{"formula": "CN overlayer on CoAl(110) with both Al and Co exposed", "case": "periodic surface cell of 0.91 square nanometres", "xc": "optB88-vdW//rev-vdW-DF2", "remark": "not checked against measurements; may be far too high, as forms that rebuild the surface were set aside", "average formation energy ΔE_form per adsorbed species at 12.1 adsorbates/nm², with gaseous CH₄, NH₃ and H₂ as references [eV]": 2.86}
{"formula": "tungsten (110) surface with adsorbed HCOO", "case": "periodic surface cell of 1.14 square nanometres", "xc": "RPBE//rev-vdW-DF2", "average formation energy ΔE_form per adsorbed species at 0.9 adsorbates/nm², with gaseous H₂O, CH₄ and H₂ as references [eV]": 0.98, "average formation energy ΔE_form per adsorbed species at 7.0 adsorbates/nm², with gaseous H₂O, CH₄ and H₂ as references [eV]": 0.82, "average formation energy ΔE_form per adsorbed species at 7.9 adsorbates/nm², with gaseous H₂O, CH₄ and H₂ as references [eV]": 1.10, "average formation energy ΔE_form per adsorbed species at 8.8 adsorbates/nm², with gaseous H₂O, CH₄ and H₂ as references [eV]": 1.37}